Computed values

Sc3Au (Immm, #71) was studied in r²SCAN, where its density of states at the Fermi energy including spin-orbit interaction equals 0.71 per eV per atom.
Ta2Cu (I4/mcm, #140) was studied in r²SCAN, where its density of states at the Fermi energy including spin-orbit interaction equals 0.62 per eV per atom and its cohesive energy per atom with spin-orbit coupling (SOC) equals 6.28 eV atom⁻¹.
HfRhCuSn (F-43m, #216) was studied in r²SCAN, where its density of states at the Fermi energy including spin-orbit interaction equals 0.24 per eV per atom.
Within r²SCAN, SrCaAu2In4 (Amm2, #38) is found to have a density of states at the Fermi energy including spin-orbit interaction of 0.30 per eV per atom.